Computed values

oxidative addition of the H3Si–NH2 bond to GaH / CCSD(T) at the basis limit / binding energy (BE) of the intermediate complex: 30.85 kJ/mol / energy barrier of the insertion reaction: 70.41 kJ/mol / reaction energy ΔE: -82.77 kJ/mol
the insertion of SiF2 into H3Si-NH2 / ωB97M-V (PySCF, def2-TZVPD) / binding energy (BE) of the intermediate complex: 49.16 kJ/mol
insertion of Ga(OH) into the H3Si–Cl bond / CCSD(T) at the basis limit / binding energy (BE) of the intermediate complex: 13.00 kJ/mol / energy barrier of the insertion reaction: 103.52 kJ/mol / reaction energy ΔE: -46.86 kJ/mol
insertion of AlCl into the H3CH2Si–Cl bond / r2SCAN (PySCF) / binding energy (BE) of the intermediate complex: 11.62 kJ/mol
the insertion of CF2 into H3Si-Cl / CCSD(T) at the basis limit / binding energy (BE) of the intermediate complex: 5.12 kJ/mol / energy barrier of the insertion reaction: 54.08 kJ/mol / reaction energy ΔE: -87.15 kJ/mol
insertion of AlF into the H3Si–F bond / CCSD(T) at the basis limit / binding energy (BE) of the intermediate complex: 12.02 kJ/mol / energy barrier of the insertion reaction: 73.31 kJ/mol / reaction energy ΔE: -115.59 kJ/mol
the insertion of SiF2 into H3CH2Si-PH2 / CCSD(T) (PySCF, basis: cc-pV(T+d)Z) / binding energy (BE) of the intermediate complex: 13.92 kJ/mol
oxidative addition of the H3Si–OH bond to GaH / CCSD(T) (PySCF, jul-cc-pV(D+d)Z) / binding energy (BE) of the intermediate complex: 16.62 kJ/mol / energy barrier of the insertion reaction: 62.26 kJ/mol / reaction energy ΔE: -65.66 kJ/mol
oxidative addition of the H3Si–PH2 bond to Si(OH)2 / CCSD(T) at the basis limit / binding energy (BE) of the intermediate complex: 12.74 kJ/mol / energy barrier of the insertion reaction: 85.51 kJ/mol / reaction energy ΔE: -120.40 kJ/mol
oxidative addition of the H3Si–PH2 bond to GaF / MP2 (PySCF) / binding energy (BE) of the intermediate complex: 14.37 kJ/mol
insertion of Al(OH) into the H3Si–F bond / MP2 (Psi4) / binding energy (BE) of the intermediate complex: 8.72 kJ/mol